Calculated properties

compound	case	theory	remark	net Cu growth per cycle at 300 °C [atoms/nm²]	net Cu growth per cycle at 400 °C [atoms/nm²]
Cu(111) substrate under thermal ALD cycles of [Cu(Me-amd)]2 followed by SiH4	doses: 10 Pa for 2 s then 100 Pa for 10 s, with 5 s purges, Me-amd: N,N'-dimethylacetamidinate	a mean-field microkinetic model on r2SCAN+rVV10//rev-vdW-DF2 (worse than guessing on published processes)	this model missed its lab check; the precursor already loosens a ligand as it lands; the model has no sink for the precursor's carbon, so any that stays limits growth; unlimited, CVD-like growth from an endless supply of gas, with solid Si3N4 favoured	33000	240000